{"formula": "(10-10)-oriented AlN functionalized with a single NH2 at every surface Al site and a single H at every surface N site", "case": "reaction N-AlMe(OiPr)* + NH2 → N-Al(OiPr)(CH2)* + NH3 (hydrogen abstraction by a radical; following N-H* + AlMe2(OiPr) → N-AlMe(OiPr)* + CH4; the grafted Al is bonded to one N and one NH2 of the surface), 0.93 nm² supercell", "xc": "RPBE//r2SCAN+rVV10", "remark": "not checked against measurements", "reaction energy (from the separated reactants to the separated products) [eV]": -0.50, "reaction energy (from the separated reactants to the adsorbed products, before desorption) [eV]": -0.48, "desorption energy of the gaseous product [eV]": -0.02}
{"formula": "gas-phase dissociative electron attachment e⁻ + SiH3Ph → SiH3⁻ + Ph", "xc": "PBE0-D3(BJ)//ωB97X-D3(BJ)", "remark": "not checked against measurements", "thermochemical threshold energy at 0 K [eV]": 2.67}
{"formula": "gaseous InH(OtBu)⁻", "case": "anion of: (tert-butoxo)hydridoindium", "xc": "ωB97M-V//ωB97X-D3(BJ)", "ground-state spin multiplicity": 1}
{"formula": "the reaction Al(CH3)3Cl* + Rh(CO)2* → Al(CH3)2Cl* + Rh(CH3)(CO)2* on Al/Rh-terminated RhAl(110)", "xc": "rev-vdW-DF2", "remark": "this method puts whole depositions too far uphill; a pose with a barely broken bond is lower", "reaction energy (each species adsorbed separately) [eV]": -0.34}
{"formula": "the reaction SiBr* → Br* + Si* on Si-terminated Mo3Si(110)", "xc": "rev-vdW-DF2", "remark": "this method missed its lab check; the saddle is mainly another motion than the bond's breaking", "activation barrier from the adsorbed reactant [eV]": 0.19}
{"formula": "rearranged bare monoclinic HfO2(001) after replacement of 5.7 O/nm² with 2 Cl each", "case": "1.05 nm² surface cell", "xc": "r2SCAN+rVV10", "remark": "a rebuilt layer, which a real surface needn't reach", "mean Bader charge before the modification (lifted surface Hf bonded to 4 Cl of the added atoms) [e]": 2.64, "mean Bader charge after the modification (lifted surface Hf bonded to 4 Cl of the added atoms) [e]": 2.52, "mean length of the intact back bonds to O before the modification (lifted surface Hf bonded to 4 Cl of the added atoms) [Å]": 1.977, "mean length of the intact back bonds to O after the modification (lifted surface Hf bonded to 4 Cl of the added atoms) [Å]": 1.929}
{"formula": "Ta segregated to the Σ11 (113)[1-10] symmetric tilt GB in face-centred cubic Rh", "case": "replacing Rh, 2.78 solute atoms per nm²", "xc": "DFT-r2SCAN", "remark": "the solute's site lies off the boundary plane", "shortest Ta-Rh distance [Å]": 2.51, "Bader charge of the Ta solute [e]": 1.62, "expansion normal to the boundary, relative to the clean one [Å]": 0.06}
{"formula": "Si(111) with a full layer of H, one on each top Si atom", "case": "etch step (*Si)3Si• + HF(g) → (*Si)3SiF + H(g) (the dangling bond taking F from HF), 1.15 nm² surface cell", "xc": "r2SCAN+rVV10", "zero-point correction to the adsorption energy before reaction [eV]": 0.03, "zero-point correction to the reaction energy (from the separated reactants to the separated products) [eV]": -0.18}
{"formula": "diffusion of the Si vacancy along the coincidence interface of Si-terminated CoSi2(111) with N-terminated WC-type TaN(0001)", "case": "7:12 surface unit cells, twist angle 10.9°, in-plane strain in TaN of -2.2% and -2.2%", "xc": "DFT-r2SCAN", "remark": "this method missed its lab check; an idealized interface; a lower structure may exist; the clean interface may be only metastable", "segregation energy from the same defect in bulk CoSi2 (negative if bound) [eV]": -1.40}
{"formula": "He/V_C-graphene (one He atom, single vacancy, free-standing sheet)", "case": "in the physisorbed state", "xc": "r2SCAN+rVV10", "distance from the sheet's mid-plane [Å]": 3.09, "lateral distance from the defect's centre [Å]": 0.58, "Bader charge of He [e]": 0.00, "shortest distance from the guest He to the sheet's C [Å]": 3.26, "largest displacement of an atom of the sheet [Å]": 0.02, "net spin moment [μB]": 2}
{"formula": "rhombohedral Ag3BO3", "sg": "R32, #155", "case": "after r2SCAN structural relaxation", "xc": "r2SCAN + Boltzmann transport with a constant mean free path", "remark": "not checked against measurements; the lattice has imaginary phonons at 295 K in one or more functionals", "transverse orbital magnetoresistance Δρ/ρ (averaged over three axes, with field times mean free path at 100 T nm) [%]": 0.62, "transverse orbital magnetoresistance Δρ/ρ (averaged over three axes, with field times mean free path at 1000 T nm) [%]": 36, "longitudinal orbital magnetoresistance Δρ/ρ (averaged over three axes, with field times mean free path at 100 T nm) [%]": 0.12, "longitudinal orbital magnetoresistance Δρ/ρ (averaged over three axes, with field times mean free path at 1000 T nm) [%]": 5.0}
{"formula": "amorphous Si36N22C28H54 (SiCN:H, [H] = 39 at.%)", "case": "one Xe atom, closest guest–host pair Xe···H at 2.81 Å, in one cell's bottleneck centred 1.57 Å from the nearest atom of the glass without the guest", "xc": "transition-state theory on r2SCAN+rVV10", "remark": "not checked against measurements; the glass is a bond-switching model; uncertain by an order of magnitude or more; a real film may be far more permeable", "log10 of the permeability in mol/(m s Pa) (that cell's, dilute gas, 25 °C)": -22.9, "log10 of the permeability in mol/(m s Pa) (that cell's, dilute gas, 200 °C)": -19.6, "log10 of the permeability in mol/(m s Pa) (that cell's, dilute gas, 400 °C)": -18.0}
{"formula": "Cu2O(100) model of the Cu native oxide, with 5.6 bridging OH sites per nm²", "case": "reaction OH* + Hacac → acac* + H2O (Hacac = acetylacetone (enol)), surface cell area 1.43 nm², p = 10 Pa", "xc": "transition-state theory on r2SCAN+rVV10", "remark": "this method missed its lab check on sticking probabilities", "Arrhenius activation energy of the reaction from the adsorbed state (250 °C) [eV]": 0.66, "log10 of the prefactor of the reaction from the adsorbed state in s⁻¹ (250 °C)": 13.1, "log10 of the rate constant of the reaction from the adsorbed state in s⁻¹ (250 °C)": 6.7, "log10 of the reverse rate constant in s⁻¹ (250 °C)": 10.0, "log10 of the reaction probability per collision (250 °C)": -3.4}
{"formula": "vacant O site near the boundary between non-crystalline HfO2 and non-crystalline InGa3Zn2O8", "case": "mixed Hf/In/Zn coordination (2/1/1), 0.1 Å inside a-HfO2 from interface 2", "xc": "DFT-HSE06", "remark": "one site in one model; a metastable level; not converged with the cell's size; this method missed its lab check", "transition level above valence band of amorphous InGa3Zn2O8 (+1/0) [eV]": 2.58, "transition level below conduction band of amorphous InGa3Zn2O8 (+1/0) [eV]": 0.28, "transition level above valence band of amorphous HfO2 (+1/0) [eV]": 2.52, "transition level below conduction band of amorphous HfO2 (+1/0) [eV]": 3.04}
{"formula": "*CH3C(CH3)NH → *CH3C(CH3)N + *H on TaSi2(10-12) (Si-terminated)", "xc": "harmonic transition-state theory on rev-vdW-DF2", "remark": "this method missed its lab check on barriers; the surface itself rearranges", "log10 of the forward rate constant in s⁻¹ (200 °C)": 5.1, "log10 of the forward rate constant in s⁻¹ (300 °C)": 6.6, "log10 of the forward rate constant in s⁻¹ (400 °C)": 7.6, "log10 of the backward rate constant in s⁻¹ (300 °C, per site at unit coverages)": 1.4, "log10 of the reaction probability per collision from the gas (300 °C)": 0.0}
{"formula": "amorphous In-Ga-Zn-O (In:Ga:Zn = 5:1:3)", "case": "O atom (neighbours Ga at 1.82 Å (which has 3 O), Zn at 2.01 Å (5 O), Zn at 2.02 Å (5 O), In at 2.40 Å (6 O); 2.68 Å from the defect) at an O vacancy (charge +1; the missing O was bonded to 2 In, 1 Ga and 1 Zn; nearest metals Ga at 1.8 Å, Zn at 2.0 Å, In at 2.5 Å, In at 3.0 Å and Ga at 3.5 Å)", "xc": "LAK on r2SCAN geometries", "remark": "not checked against measurements; a learned potential made the glass; this form is never the stable one in HSE06", "isotropic ¹⁷O hyperfine coupling [MHz]": -25.1, "principal ¹⁷O hyperfine value (smallest in size) [MHz]": -13.2, "principal ¹⁷O hyperfine value (middle in size) [MHz]": -13.9, "principal ¹⁷O hyperfine value (largest in size) [MHz]": -48.1}
{"formula": "Σ21 (111) twist grain boundary in diamond-cubic C", "xc": "DFT-HSE06", "remark": "not checked against measurements; the cut leaves faces that lie above the crystal's plain ones", "work of separation [J/m²]": 7.95}
{"formula": "low-density a-InGaZnO4 (ρ = 5.53 g/cm³)", "case": "O atom (bonded to 1 In, 1 Ga and 1 Zn; 3.30 Å from the defect) at an O vacancy holding one H (charge -1; as H on metal; the missing O was bonded to 2 In and 1 Zn; nearest metals Zn at 1.7 Å, In at 1.7 Å, In at 2.3 Å, Zn at 3.2 Å and In at 3.3 Å)", "xc": "HSE06 on r2SCAN geometries", "remark": "such values missed their lab check; a learned potential made the glass; metals trap two of the electrons, and in HSE06 such forms are almost never as stable as charge +1", "quadrupole coupling C_Q of ¹⁷O [MHz]": 4.29}
{"formula": "α-cristobalite SiO2(101) surface with 4.9 single silanol groups per nm²", "case": "band of the skeletal bend at CH bonded to two C and Hf (the higher in wavenumber of 2 such; 2 modes per cell) at the reacting site after the step O-H* + Hf(MeCp)2Me(OMe) → O-Hf(MeCp)2(OMe)* + CH4, cell area 1.6 nm²", "xc": "DFT-PBEsol", "remark": "such values missed their lab check in r2SCAN+rVV10; the product may have lower forms", "harmonic wavenumber (intensity-weighted mean) [cm-1]": 841}
{"formula": "Si dangling bond (backed by two Ge and one O) with Sb in place of the Si near the interface of HfO2/SiO2 on Si0.75Ge0.25(001) strained to Si", "case": "0.4 Å into Si0.75Ge0.25 from interface 4, the lower-side (001) Si0.75Ge0.25–SiO2 interface", "xc": "DFT-HSE06", "remark": "one site in one model", "net spin moment (charge state 0) [μB]": 0.00, "length of the Sb atom's shortest bond, to O (charge state 0) [Å]": 1.964, "intrinsic atomic orbital (IAO) charge of the Sb atom (charge state 0) [e]": 0.64}
{"formula": "magnesium-doped ZnO, hexagonal BN-like polymorph with planarity enforced, 16.7% cation-site doping", "case": "+2% biaxial strain relative to the wurtzite phase's (0001) plane, one Zn40Mg8O48 SQS cell", "xc": "r2SCAN+rVV10", "remark": "not checked against measurements", "lattice constant a [Å]": 3.296, "lattice constant c [Å]": 4.621}
{"formula": "parallel bilayer of ZrS2 on H-MoTe2 in AbA CaB stacking", "case": "stacking listed bottom to top, anions in uppercase, layers strained to a common in-plane lattice constant", "xc": "rev-vdW-DF2", "remark": "not checked against measurements; rough, as the gap is nearly or fully closed; sensitive to the choice of valence shells", "energy relative to AbA BcA stacking [meV per unit cell]": 35.67, "interlayer spacing between the facing atomic planes [Å]": 3.275}
{"formula": "amorphous In-Ga-Zn oxide (In:Ga:Zn = 1:2:1)", "case": "O atom (bonded to 1 In and 2 Ga; 3.37 Å from the defect) at interstitial H (charge -1; as a hydroxyl; nearest metals In at 2.5 Å, In at 2.6 Å, In at 2.6 Å, Ga at 2.9 Å and In at 3.0 Å)", "xc": "DFT-r2SCAN", "remark": "not checked against measurements; a learned potential made the glass; it may ionize in a larger cell; metals trap two of the electrons, and in HSE06 such forms are almost never as stable as charge +1; includes a lasting rearrangement of the glass; without the cell's charged background, about 0.2 eV higher per unit of positive charge; with the core hole its sign may differ", "initial-state O 1s binding-energy shift (relative to its element's mean in the defect-free film) [eV]": -0.20, "initial-state O 1s binding-energy shift (relative to the same atom without the defect) [eV]": -0.10}
{"formula": "TiSi2O6 (amorphous)", "case": "one H2 molecule, in the ring of 2 Ti, 4 Si and 6 O forming one cell's limiting constriction, whose centre lies 1.94 Å from the nearest atom of the undistorted network, shortest contact 2.26 Å for H···O", "xc": "r2SCAN+rVV10", "remark": "a learned potential made the glass", "length of the hop over the barrier [Å]": 3.7, "largest net move of an atom of the glass in the hop over the barrier [Å]": 0.1, "barrier of that single hop from its shallower side (at coarser settings) [eV]": 0.24, "barrier of that single hop from its deeper side (at coarser settings) [eV]": 0.25}